Computed values

r²SCAN+U+rVV10 predicts that Mn(O2)(OH)2·2H2O (space group P21/c) has a volume of 8 Å³ per atom.
DFT-r2SCAN gives 6H-BaTcO3 (space group P63/mmc) a volume of 14 Å³ per atom.